Formula & Space group & Case & Functional & Remark & Result \\
\hline
Co & Fm-3m & substitutional tantalum atom & DFT-PBEsol & the same calculation in RPBE missed its lab check & relaxation volume 5.1 Å^3; biaxial strain coefficient of the formation energy, (111) plane, tensile strain positive -112 meV/%; strain coefficient of the formation energy for uniaxial stress along [100], tension positive -21 meV/% \\
gaseous Ni(EtCp)H & - & name: (ethylcyclopentadienyl)hydridonickel & r2SCAN-D4//ωB97X-D3(BJ) & the singlet is spin-contaminated, so the true gap is probably about twice this & Eel(S = 0) − Eel(S = 1) 0.31 eV \\
gas-phase dissociation SnH2Et → SnH2 + C2H5 & - & - & PBE0-D3(BJ)//ωB97X-D3(BJ) & not checked against measurements & bond cleavage energy at 0 K 1.56 eV \\
the gas-phase dissociative ionization e⁻ + SiCl2(NMe3) → SiCl(NMe3) + Cl⁺ + 2 e⁻ & - & - & B2GP-PLYP-D3(BJ)//ωB97X-D3(BJ) & not checked against measurements & thermochemical threshold at 0 K 17.29 eV \\
aqueous-phase [Ge(C6H4O2)(OH)3]− & - & trigonal bipyramidal, singlet, ligand bound by 2 phenolic O; ligand, in any protonation state: catecholate & ωB97M-V/SMD//B3LYP-D4 with 12 explicit outer waters & - & sum of IAO charges on the outer-shell water molecules -0.27 e \\
α-In2Se3/α-In2Se3 bilayer (top layer fourfold side down, bottom layer fourfold side up, stacking AcBbA BcCaB) & - & out-of-plane pressure of 8 GPa, stacking labeled bottom to top, anions in uppercase & rev-vdW-DF2 & not checked against measurements; a layer's own planes slip at some shifts, so it may keep its form only by symmetry; the stacking is a saddle in r2SCAN+rVV10 once the layers' own planes may shear; sensitive to the choice of valence shells & interlayer spacing d (between the facing atomic planes) 2.354 Å \\
SiH2Cl2 on trimethylsilylated α-cristobalite SiO2(101) (2.4 OSiMe3 and 2.4 OH per nm²) & - & coverage 0.61 × 10¹⁴ cm⁻², molecular state & ωB97M-V//r2SCAN+rVV10 & not checked against measurements; distant slab atoms move, so it may depend on the cell's size; one of several forms of this termination & adsorption energy (negative if bound) -0.56 eV \\
the reaction Mo(N(CH3)2)2(NH3)* → Mo(N(CH3)2)2* + NH3* on Mo/N-terminated β-Mo2N(001) & - & - & rev-vdW-DF2 & this method missed its lab check & forward barrier Ea,fwd, referenced to the adsorbed reactant 1.14 eV \\
heavily indium-doped silicon (Fd-3m, 3.12% of sites substituted, 1.5×10²¹ cm⁻³) & - & periodic neutral impurities, r2SCAN lattice of the undoped host, spin-orbit coupling neglected & DFT-r2SCAN & the same calculation in HSE06 missed its lab check & calculated dopant-induced band-gap change ΔEg between host-derived band edges -0.198 eV \\
Al2O3 & R-3c & corundum lattice, stretched along [2-1-13] with full lateral and shear relaxation & DFT-r2SCAN & - & Al-O bond length (most elongated bond of this type) under a tensile strain of 0% 1.967 Å; Al-O bond length (most elongated bond of this type) under a tensile strain of 1% 1.984 Å; Al-O bond length (most elongated bond of this type) under a tensile strain of 2.5% 2.014 Å; Al-O bond length (most elongated bond of this type) under a tensile strain of 5% 2.076 Å; Al-O bond length (most elongated bond of this type) under a tensile strain of 7.5% 2.163 Å; Al-O bond length (most elongated bond of this type) under a tensile strain of 8.8% 2.239 Å \\
HfSiO4 & I41/amd & nitrogen dopant on an oxygen site, charge +3, spin 1, about C1 symmetry, nucleus: O with 1 N at 1.29 Å, 1 Si at 1.77 Å and 1 Hf at 2.68 Å, 1.29 Å from the atom with the most spin & DFT-HSE06 & this charge is never the stable one; a lower, rearranged state exists & net p-electron spin within the atom's projector augmented-wave sphere 0.217 electrons \\
OH⁻-induced splitting of Si(OH)3-NHBH2 (SiBN model cluster) at its Si–N bond under aqueous conditions & - & 3 additional explicit water molecules, 1 M etchant, associative mechanism & r2SCAN-D4/SMD//B3LYP-D4 & this method missed its lab check; ωB97M-V's Si-N barriers are far below those from measured etch rates & Gibbs energy of activation at 25 °C taken as the largest increase from the reactants or any preceding minimum 73.3 kJ mol⁻¹; log10 k (Eyring, per bond, k in s⁻¹, 25 °C, 1 M etchant) -0.1 \\